According to rev-vdW-DF2, the band of the antisymmetric deformation of CH3 bonded to Si (6 modes per cell) at the reacting site before the step O-SiMe3* + ZrCl4 → O-ZrCl3* + SiMe3Cl (earlier: SiMe3(NMe2) binds at O-H and loses NMe2 as HNMe2) on (101) surface of α-cristobalite SiO2 with 4.9 Q³ silanols/nm² (cell area 1.6 nm²) (remark: not checked against measurements) has an out-of-plane IR intensity per cell of 9.1 km/mol.